ordered GaSe0.25S0.75, 2D slab, +0.8% uniaxial strain in its plane, at right angles to a shortest lattice vector by r2SCAN -> energy relative to the unstrained cell 0.352 meV/atom, uniaxial stress, positive in tension 0.636 N/m